Zr2TiIr3BiSb2 (I-4m2, no. 119) / DFT (r2SCAN) / bulk modulus K 158 GPa